First-principles data

Q: What does r²SCAN with HSE06 band edges give for the point defect Al_{i} in wurtzite gallium(III) nitride in P6_3mc (remark: a lower state may be missing; an unsure finite-size correction; the host's gap may be too narrow)?
A: The E(+3/+1) - E_VBM is 2.38 eV and the E_CBM - E(+3/+1) is 0.84 eV.

Task: estimate the r2SCAN result for an extra copper atom in phosphosilicate glass with a 1:8 P-to-Si ratio (mean over cells' lowest sites) (remark: not checked against measurements; the glass is a bond-switching model).
Answer: E(+2/+1) - E_VBM 0.42 eV and E(+1/−1) - E_VBM 3.61 eV

Task: estimate the DD-r²SCAN result for the point defect Ru_{i} in diamond cubic silicon (in its lowest form at each charge) (remark: the spin is unsure).
Answer: E(+1/0) - E_VBM 0.07 eV, pressure coefficient of the (+1/0) transition level relative to the valence band maximum 1 meV/GPa and pressure coefficient of EC − ε(+1/0) -18 meV/GPa
Experimentally, Si (Fd-3m) has a defect level above the valence band of 0.26 eV (for Ru, donor, interstitial (uncertain)).

Task: estimate the HSE06 result for Ba on Si's site in β-Si3N4 in P63/m (remark: the host's gap may be too narrow).
Answer: E(−1/−2) - E_VBM 2.23 eV and E_CBM - E(−1/−2) 3.54 eV

Q: What does HSE06 give for the Ge_{Zr}-F_{i} complex in m-zirconium oxide (in its lowest form at each charge) (remark: not checked against measurements)?
A: The E(−1/−3) - E_VBM is 3.93 eV, the pressure coefficient of the (-1/-3) transition level relative to the valence band maximum is 49 meV/GPa and the pressure coefficient of EC − ε(-1/-3) is -52 meV/GPa.

Q: What does r2SCAN give for the point defect Mn_{Al} in alpha-aluminium oxide (in its lowest form at each charge) (remark: not checked against measurements)?
A: The E(0/−1) - E_VBM is 3.43 eV, the pressure coefficient of the (0/-1) transition level relative to the valence band maximum is 25 meV/GPa and the pressure coefficient of EC − ε(0/-1) is 25 meV/GPa.

Task: estimate the HSE06 result for the point defect Mo_{Nb} in B-niobia in C2/c (remark: less sure for a partly filled d or f shell; a charge may not be stable; the host's gap is unsure).
Answer: E(0/−1) - E_VBM 3.48 eV, E_CBM - E(0/−1) 0.69 eV, E(−1/−2) - E_VBM 3.49 eV, E_CBM - E(−1/−2) 0.68 eV, E(−2/−3) - E_VBM 4.15 eV and E_CBM - E(−2/−3) 0.02 eV

Q: What does r²SCAN+rVV10+SOC give for substitutional In on the Sn site in freestanding SnO monolayer (remark: an unsure charge correction; such values missed their lab check)?
A: The E(−1/−2) - E_VBM is 4.12 eV, the E_CBM - E(−1/−2) is -0.71 eV and the vacuum-aligned ε(-1/-2) is -1.74 eV.